Crystal, Case, Method, Remark, Result
"loss of one N atom from adsorbed NH2N to the Rh(111) surface, leaving NH2* and N*", -, harmonic transition-state theory on rev-vdW-DF2, this method missed its lab check on barriers, "log10 k_fwd (s⁻¹) at 200 °C 4.7; log10 k_fwd (s⁻¹) at 300 °C 6.1; log10 k_fwd (s⁻¹) at 400 °C 7.1; log10 of the site-normalized backward rate constant in s⁻¹ at unit coverages, 300 °C -2.8"
H2O* → OH* + H* on the Al-terminated θ-CuAl2(001) surface, -, harmonic transition-state theory on rev-vdW-DF2, this method missed its lab check on barriers, "log10 k_fwd (s⁻¹) at 200 °C 10.9; log10 k_fwd (s⁻¹) at 300 °C 11.2; log10 k_fwd (s⁻¹) at 400 °C 11.4; log10 of the site-normalized backward rate constant in s⁻¹ at unit coverages, 300 °C 2.0; common logarithm of the reaction probability per molecule striking the surface from the gas at 300 °C -0.1"
reaction MoH2Cp2* → MoH2(Cp)* + (Cp)* on Mo(110) precovered with 6.8 O per nm², 1.75 nm² surface supercell, harmonic transition-state theory on rev-vdW-DF2, "this method missed its lab check on clean surfaces' barriers; may be too fast, as any rise to the separated fragments isn't counted", log10 k_fwd (s⁻¹) at 200 °C 12.4; log10 k_fwd (s⁻¹) at 300 °C 12.5; log10 k_fwd (s⁻¹) at 400 °C 12.6; log10 of the unblocked reaction probability per gas-surface encounter at 300 °C (no blocking by the layer) 0.0
Mo(OH)Cl4* + H* → MoCl4* + H2O* on Si-terminated Mo3Si(110), -, harmonic transition-state theory on rev-vdW-DF2, "this method missed its lab check on barriers; only an estimate, as no saddle converged; further bonds break past the saddle", "common logarithm of the rate constant of the forward reaction in s⁻¹ per site, at 200 °C and unit coverages 2.1; common logarithm of the rate constant of the forward reaction in s⁻¹ per site, at 300 °C and unit coverages 4.2; common logarithm of the rate constant of the forward reaction in s⁻¹ per site, at 400 °C and unit coverages 5.6; log10 of the site-normalized backward rate constant in s⁻¹ at unit coverages, 300 °C 5.1"
reaction Ir(EtCp)(chd)* + O* → Ir(cyclo[CH2CHCHCHCHCH])(EtCp)* + OH* on Ir(111) precovered with 7.4 O per nm², "1.61 nm² cell, chd: 1,3-cyclohexadiene", harmonic transition-state theory on optB88-vdW//rev-vdW-DF2, "the same calculation in rev-vdW-DF2 missed its lab check on clean surfaces' barriers; includes a transfer of charge that depends on the cell, and is probably overstated; an adsorbed state may be short-lived; the barrier may be too high, as the path starts above the reactants' lowest state; may be too fast, as any rise to the separated fragments isn't counted", "common logarithm of the rate constant of the forward reaction in s⁻¹ per site, at 200 °C and unit coverages 4.3; common logarithm of the rate constant of the forward reaction in s⁻¹ per site, at 300 °C and unit coverages 5.8; common logarithm of the rate constant of the forward reaction in s⁻¹ per site, at 400 °C and unit coverages 6.8"
Ta(NH)F5* → TaF5* + NH* on the N-terminated ε-TaN(10-11) surface, -, harmonic transition-state theory on r2SCAN+rVV10//rev-vdW-DF2, "the same calculation in rev-vdW-DF2 missed its lab check on barriers; the barrier may be far too high, as the path may not begin at the reactant's lowest pose", "log10 k_fwd (s⁻¹) at 200 °C 5.6; log10 k_fwd (s⁻¹) at 300 °C 6.9; log10 k_fwd (s⁻¹) at 400 °C 7.8; log10 of the site-normalized backward rate constant in s⁻¹ at unit coverages, 300 °C 1.8"
the reaction Ti(N(CH3)2)(Cp)* → Ti(Cp)* + N(CH3)2* on Si-terminated TiSi(210) (axes b < c < a), -, harmonic transition-state theory on RPBE//rev-vdW-DF2, -, "log10 k_fwd (s⁻¹) at 200 °C 5.6; log10 k_fwd (s⁻¹) at 300 °C 7.1; log10 k_fwd (s⁻¹) at 400 °C 8.2; log10 of the site-normalized backward rate constant in s⁻¹ at unit coverages, 300 °C 12.0"
Langmuir–Hinshelwood step cyclo[C(C(C)(CH3))CHCHC(CH2)CHCH](a) + O(a) → cyclo[C(C(C)(CH3))CHCHC(CH)CHCH](a) + OH(a) over Ru(10-11), -, harmonic transition-state theory on r2SCAN+rVV10//rev-vdW-DF2, the same calculation in rev-vdW-DF2 missed its lab check on barriers, "common logarithm of the rate constant of the forward reaction in s⁻¹ per site, at 200 °C and unit coverages -0.6; common logarithm of the rate constant of the forward reaction in s⁻¹ per site, at 300 °C and unit coverages 1.8; common logarithm of the rate constant of the forward reaction in s⁻¹ per site, at 400 °C and unit coverages 3.4; log10 of the site-normalized backward rate constant in s⁻¹ at unit coverages, 300 °C 5.5"
dissociation of adsorbed CH3NCH2 into adsorbed CH3NCH and H on Mo/N-terminated β-Mo2N(001), -, harmonic transition-state theory on r2SCAN+rVV10//rev-vdW-DF2, the same calculation in rev-vdW-DF2 missed its lab check on barriers, "log10 k_fwd (s⁻¹) at 200 °C 9.8; log10 k_fwd (s⁻¹) at 300 °C 10.4; log10 k_fwd (s⁻¹) at 400 °C 10.8; log10 of the site-normalized backward rate constant in s⁻¹ at unit coverages, 300 °C 8.7; common logarithm of the reaction probability per molecule striking the surface from the gas at 300 °C 0.0"
the reaction CH3CH2CH2CH2* → CH3CH2CH2CH* + H* on Al-terminated Al3Ti(110), -, harmonic transition-state theory on RPBE//rev-vdW-DF2, -, "log10 k_fwd (s⁻¹) at 200 °C 0.4; log10 k_fwd (s⁻¹) at 300 °C 2.6; log10 k_fwd (s⁻¹) at 400 °C 4.1; log10 of the site-normalized backward rate constant in s⁻¹ at unit coverages, 300 °C 6.9"
"loss of one H atom from adsorbed CH3NCH2 to the Cu(111) surface, leaving CH2NCH2* and H*", -, harmonic transition-state theory on optB88-vdW//rev-vdW-DF2, the same calculation in rev-vdW-DF2 missed its lab check on barriers, "log10 k_fwd (s⁻¹) at 200 °C 0.4; log10 k_fwd (s⁻¹) at 300 °C 2.4; log10 k_fwd (s⁻¹) at 400 °C 3.8; log10 of the site-normalized backward rate constant in s⁻¹ at unit coverages, 300 °C 8.1; common logarithm of the reaction probability per molecule striking the surface from the gas at 300 °C -7.3"
Ta–ligand bond breaking in Ta(N(CH3)2)4* to form Ta(N(CH3)2)3* and N(CH3)2* on the Al-terminated Al3Ta(110) slab, -, harmonic transition-state theory on optB88-vdW//rev-vdW-DF2, "the same calculation in rev-vdW-DF2 missed its lab check on barriers; the barrier may be too low, as DFT didn't follow the whole path", "log10 k_fwd (s⁻¹) at 200 °C 7.6; log10 k_fwd (s⁻¹) at 300 °C 8.6; log10 k_fwd (s⁻¹) at 400 °C 9.3; log10 of the site-normalized backward rate constant in s⁻¹ at unit coverages, 300 °C -1.8"
reaction N2* → 2 N* on Si-terminated MnP-type RhSi(011) (axes b < a < c), -, harmonic transition-state theory on RPBE//rev-vdW-DF2, a much lower path may exist, "log10 k_fwd (s⁻¹) at 200 °C -28.0; log10 k_fwd (s⁻¹) at 300 °C -21.5; log10 k_fwd (s⁻¹) at 400 °C -17.0; log10 of the site-normalized backward rate constant in s⁻¹ at unit coverages, 300 °C -0.8; common logarithm of the reaction probability per molecule striking the surface from the gas at 300 °C -35.2"
elementary step AlHI* → AlI* + H* at the Al/Ni-terminated (110) surface of NiAl, -, harmonic transition-state theory on r2SCAN+rVV10//rev-vdW-DF2, the same calculation in rev-vdW-DF2 missed its lab check on barriers, "log10 k_fwd (s⁻¹) at 200 °C 12.7; log10 k_fwd (s⁻¹) at 300 °C 12.8; log10 k_fwd (s⁻¹) at 400 °C 12.9; log10 of the site-normalized backward rate constant in s⁻¹ at unit coverages, 300 °C 11.0"
reaction SiCl3CH2CHCH2* → CH2CHCH2* + SiCl3* on Si-terminated IrSi(011) (axes b < a < c), -, harmonic transition-state theory on rev-vdW-DF2, this method missed its lab check on barriers, "log10 k_fwd (s⁻¹) at 200 °C -0.6; log10 k_fwd (s⁻¹) at 300 °C 1.9; log10 k_fwd (s⁻¹) at 400 °C 3.7; log10 of the site-normalized backward rate constant in s⁻¹ at unit coverages, 300 °C -8.7; common logarithm of the reaction probability per molecule striking the surface from the gas at 300 °C -6.3"
surface step TiF4* + H* → TiF3* + HF* on the N/Ti-terminated (100) face of TiN, -, harmonic transition-state theory on rev-vdW-DF2, this method missed its lab check on barriers; freeing the products takes more than this barrier; a reactant or product has no intact minimum, "common logarithm of the rate constant of the forward reaction in s⁻¹ per site, at 200 °C and unit coverages -10.0; common logarithm of the rate constant of the forward reaction in s⁻¹ per site, at 300 °C and unit coverages -5.9; common logarithm of the rate constant of the forward reaction in s⁻¹ per site, at 400 °C and unit coverages -3.0"
cyclo[CH(SiI2)CHCHCHCH](ads) → Cp(ads) + SiI2(ads) on the Si-terminated (111) surface of C54-TiSi2, -, harmonic transition-state theory on RPBE//rev-vdW-DF2, -, log10 k_fwd (s⁻¹) at 200 °C 7.2; log10 k_fwd (s⁻¹) at 300 °C 8.1; log10 k_fwd (s⁻¹) at 400 °C 8.8
MoBr4* + SiCl3* → MoBr3* + SiBrCl3* step on the (112) surface of tetragonal MoSi2 with Si termination, -, harmonic transition-state theory on optB88-vdW//rev-vdW-DF2, "the same calculation in rev-vdW-DF2 missed its lab check on barriers; close to its periodic image, so may depend on the cell's size; further bonds break past the saddle", "common logarithm of the rate constant of the forward reaction in s⁻¹ per site, at 200 °C and unit coverages -2.7; common logarithm of the rate constant of the forward reaction in s⁻¹ per site, at 300 °C and unit coverages -0.1; common logarithm of the rate constant of the forward reaction in s⁻¹ per site, at 400 °C and unit coverages 1.8; log10 of the site-normalized backward rate constant in s⁻¹ at unit coverages, 300 °C -3.0"
"loss of one Cl atom from adsorbed BCl2 to the Co(0001) surface, leaving BCl* and Cl*", -, harmonic transition-state theory on RPBE//rev-vdW-DF2, the saddle has no imaginary mode on a rigid slab; the saddle is mainly another motion than the bond's breaking, "log10 k_fwd (s⁻¹) at 200 °C 12.0; log10 k_fwd (s⁻¹) at 300 °C 12.1; log10 k_fwd (s⁻¹) at 400 °C 12.1; log10 of the site-normalized backward rate constant in s⁻¹ at unit coverages, 300 °C 3.5"
"loss of one H atom from adsorbed CH3CHC to the Ni(111) surface, leaving CH2CHC* and H*", -, harmonic transition-state theory on r2SCAN+rVV10//rev-vdW-DF2, the same calculation in rev-vdW-DF2 missed its lab check on barriers, "log10 k_fwd (s⁻¹) at 200 °C 5.1; log10 k_fwd (s⁻¹) at 300 °C 6.4; log10 k_fwd (s⁻¹) at 400 °C 7.4; log10 of the site-normalized backward rate constant in s⁻¹ at unit coverages, 300 °C 7.9"
splitting of chemisorbed SiH2F into adsorbed SiHF and a hydrogen adatom on Si-terminated WSi2(112) with the tetragonal structure, -, harmonic transition-state theory on optB88-vdW//rev-vdW-DF2, the same calculation in rev-vdW-DF2 missed its lab check on barriers, log10 k_fwd (s⁻¹) at 200 °C 6.3; log10 k_fwd (s⁻¹) at 300 °C 7.2; log10 k_fwd (s⁻¹) at 400 °C 7.9
reaction dmap* → CH3N(CH3)CHCH(CH3)O* + H* on Ni/Si-terminated NiSi(111), dmap: 1-dimethylamino-2-propoxide, harmonic transition-state theory on RPBE//rev-vdW-DF2, -, "log10 k_fwd (s⁻¹) at 200 °C -2.2; log10 k_fwd (s⁻¹) at 300 °C 0.5; log10 k_fwd (s⁻¹) at 400 °C 2.3; log10 of the site-normalized backward rate constant in s⁻¹ at unit coverages, 300 °C -0.8"
step Al(CH3)* + H* ⟶ CH4* + Al* on the mixed Al/Ir-terminated IrAl(110) slab, -, harmonic transition-state theory on rev-vdW-DF2, this method missed its lab check on barriers, "common logarithm of the rate constant of the forward reaction in s⁻¹ per site, at 200 °C and unit coverages -8.8; common logarithm of the rate constant of the forward reaction in s⁻¹ per site, at 300 °C and unit coverages -5.2; common logarithm of the rate constant of the forward reaction in s⁻¹ per site, at 400 °C and unit coverages -2.7; log10 of the site-normalized backward rate constant in s⁻¹ at unit coverages, 300 °C 2.6"
dissociation of adsorbed SiBr3 into SiBr2* and Br* on Si-terminated NbSi2(10-12), -, harmonic transition-state theory on RPBE//rev-vdW-DF2, no saddle was found on the path, "log10 k_fwd (s⁻¹) at 200 °C 11.6; log10 k_fwd (s⁻¹) at 300 °C 12.0; log10 k_fwd (s⁻¹) at 400 °C 12.2; log10 of the site-normalized backward rate constant in s⁻¹ at unit coverages, 300 °C 8.8"
cyclo[C(CHCH2)CCCHCH]* -> cyclo[C(CHCH)CCCHCH]* + H* on Si-terminated NiSi2(111), -, harmonic transition-state theory on r2SCAN+rVV10//rev-vdW-DF2, the same calculation in rev-vdW-DF2 missed its lab check on barriers, "log10 k_fwd (s⁻¹) at 200 °C 1.1; log10 k_fwd (s⁻¹) at 300 °C 3.3; log10 k_fwd (s⁻¹) at 400 °C 4.9; log10 of the site-normalized backward rate constant in s⁻¹ at unit coverages, 300 °C 3.5"